| Compound | Symmetry | Method | Result |
|---|---|---|---|
| C10H16N2O3S4 | C2/c | r2SCAN+rVV10 | Vzz(N) -9.51 ×10²¹ V/m²; η of the EFG at N 0.85; magnitude of e²qQ/h at the N site 4.70 MHz; highest zero-field quadrupole resonance frequency of the N nuclei 4.53 MHz |
| trigonal Ni₂RhTe₆ | P3̄1m, trigonal | r2SCAN+rVV10 | Vzz(Te) 12.0 ×10²¹ V/m²; η of the EFG at Te 0.45 |
| monoclinic SrMg₃TiN₄ | Cm, monoclinic | r2SCAN | Vzz(Sr) 5.71 ×10²¹ V/m²; η of the EFG at Sr 0.85; magnitude of e²qQ/h at the Sr site 42.1 MHz; highest zero-field quadrupole resonance frequency of the Sr nuclei 6.59 MHz; Vzz(Ti) 4.26 ×10²¹ V/m²; η of the EFG at Ti 0.53 |
| orthorhombic Sc₅As₂Se | Pnma, orthorhombic | r2SCAN | Vzz(As) -3.38 ×10²¹ V/m²; η of the EFG at As 0.91; magnitude of e²qQ/h at the As site 25.5 MHz; highest zero-field quadrupole resonance frequency of the As nuclei 14.4 MHz; Vzz(Se) 5.70 ×10²¹ V/m²; η of the EFG at Se 0.01 |
| triclinic BiCoO(AsO₄) | P1̄, triclinic | r2SCAN+U | Vzz(Bi) -77.2 ×10²¹ V/m²; η of the EFG at Bi 0.36; magnitude of e²qQ/h at the Bi site 787 MHz; highest zero-field quadrupole resonance frequency of the Bi nuclei 130 MHz; Vzz(Co) -8.38 ×10²¹ V/m²; η of the EFG at Co 0.85 |
| cubic Y₁₂Co₆Ag | Im3̄, cubic | r2SCAN | Vzz(Ag) 0.00 ×10²¹ V/m² |
| orthorhombic Ca₄Au₃Sn | Pmm2, orthorhombic | r2SCAN | Vzz(Sn) 14.3 ×10²¹ V/m²; η of the EFG at Sn 0.39 |
| tetragonal Bi₂ZnFeO₆ | P4mm, tetragonal | r2SCAN+U | Vzz(Bi) -20.1 ×10²¹ V/m²; η of the EFG at Bi 0.36; magnitude of e²qQ/h at the Bi site 205 MHz; highest zero-field quadrupole resonance frequency of the Bi nuclei 33.8 MHz; Vzz(Zn) -4.81 ×10²¹ V/m²; η of the EFG at Zn 0.00 |
| monoclinic FeP₂O₇ | P2₁, monoclinic | r2SCAN+U | Vzz(Fe) -1.66 ×10²¹ V/m²; η of the EFG at Fe 0.53 |
| cubic Ru₃Ge₇ | Im3̄m, cubic | r2SCAN | Vzz(Ru) -8.77 ×10²¹ V/m²; η of the EFG at Ru 0.00; magnitude of e²qQ/h at the Ru site 97.5 MHz; highest zero-field quadrupole resonance frequency of the Ru nuclei 29.3 MHz |
| rhombohedral Tl₂NiHfO₆ | R3, rhombohedral | r2SCAN+U | Vzz(Ni) -0.159 ×10²¹ V/m²; η of the EFG at Ni 0.03; magnitude of e²qQ/h at the Ni site 0.625 MHz; highest zero-field quadrupole resonance frequency of the Ni nuclei 0.312 MHz; Vzz(Hf) 3.70 ×10²¹ V/m²; η of the EFG at Hf 0.01 |
| tetragonal La₄Zn₃Ge | P4/mmm, tetragonal | r2SCAN | Vzz(Ge) 5.53 ×10²¹ V/m²; η of the EFG at Ge 0.00; magnitude of e²qQ/h at the Ge site 26.2 MHz; highest zero-field quadrupole resonance frequency of the Ge nuclei 4.37 MHz |
| triclinic C₉H₉BrCuN₅ | P1̄, triclinic | r2SCAN+rVV10 | Vzz(Cu) -4.54 ×10²¹ V/m²; η of the EFG at Cu 0.93; magnitude of e²qQ/h at the Cu site 24.2 MHz; highest zero-field quadrupole resonance frequency of the Cu nuclei 13.7 MHz; Vzz(Br) 19.1 ×10²¹ V/m²; η of the EFG at Br 0.19 |
| Sr2In3Sn2 | C2/m | r2SCAN | Vzz(Sr) -1.31 ×10²¹ V/m²; η of the EFG at Sr 0.59; magnitude of e²qQ/h at the Sr site 9.65 MHz; highest zero-field quadrupole resonance frequency of the Sr nuclei 1.56 MHz; Vzz(Sn) 11.2 ×10²¹ V/m²; η of the EFG at Sn 0.58 |
| Hf3SiO8 | I-42m | r2SCAN | Vzz(Si) 2.14 ×10²¹ V/m²; η of the EFG at Si 0.00 |
| orthorhombic MgRhAl₄ | Pmma, orthorhombic | r2SCAN | Vzz(Mg) -1.75 ×10²¹ V/m²; η of the EFG at Mg 0.45; magnitude of e²qQ/h at the Mg site 8.40 MHz; highest zero-field quadrupole resonance frequency of the Mg nuclei 2.43 MHz; Vzz(Rh) 2.31 ×10²¹ V/m²; η of the EFG at Rh 0.51 |
| Tl2TiW3O12 | R-3m | r2SCAN | Vzz(Tl) 0.23 ×10²¹ V/m²; η of the EFG at Tl 0.00; Vzz(Ti) -0.75 ×10²¹ V/m²; η of the EFG at Ti 0.00; magnitude of e²qQ/h at the Ti site 4.47 MHz; highest zero-field quadrupole resonance frequency of the Ti nuclei 0.959 MHz |
| orthorhombic ZrMoGe | Pnma, orthorhombic | r2SCAN | Vzz(Zr) 3.11 ×10²¹ V/m²; η of the EFG at Zr 0.40; magnitude of e²qQ/h at the Zr site 13.2 MHz; highest zero-field quadrupole resonance frequency of the Zr nuclei 3.85 MHz; Vzz(Mo) -6.53 ×10²¹ V/m²; η of the EFG at Mo 0.70 |
| orthorhombic Y₂Zn₃Ge₄ | Cmce, orthorhombic | r2SCAN | Vzz(Y) 0.96 ×10²¹ V/m²; η of the EFG at Y 0.23 |
| rhombohedral TiMn₄Co₁₀Ga₅ | R3̄m, rhombohedral | r2SCAN | Vzz(Ti) -0.17 ×10²¹ V/m²; η of the EFG at Ti 0.00; magnitude of e²qQ/h at the Ti site 0.989 MHz; highest zero-field quadrupole resonance frequency of the Ti nuclei 0.212 MHz |
| RbEuS2 | R-3m | r2SCAN+rVV10 | Vzz(Rb) -5.65 ×10²¹ V/m²; η of the EFG at Rb 0.00; magnitude of e²qQ/h at the Rb site 18.2 MHz; highest zero-field quadrupole resonance frequency of the Rb nuclei 9.11 MHz; Vzz(S) 1.53 ×10²¹ V/m²; η of the EFG at S 0.00 |
| tetragonal La₅Ru₂Pd | I4/mcm, tetragonal | r2SCAN | Vzz(Ru) -4.49 ×10²¹ V/m²; η of the EFG at Ru 0.36; magnitude of e²qQ/h at the Ru site 49.9 MHz; highest zero-field quadrupole resonance frequency of the Ru nuclei 14.6 MHz; Vzz(Pd) -3.81 ×10²¹ V/m²; η of the EFG at Pd 0.00 |
| monoclinic Pd₄AuB | C2/c, monoclinic | r2SCAN | Vzz(B) 0.22 ×10²¹ V/m²; η of the EFG at B 0.85; magnitude of e²qQ/h at the B site 0.220 MHz; highest zero-field quadrupole resonance frequency of the B nuclei 0.123 MHz |
| orthorhombic Sr₃Ni₂Zn₉ | Immm, orthorhombic | r2SCAN | Vzz(Ni) 2.67 ×10²¹ V/m²; η of the EFG at Ni 0.55; magnitude of e²qQ/h at the Ni site 10.4 MHz; highest zero-field quadrupole resonance frequency of the Ni nuclei 5.48 MHz |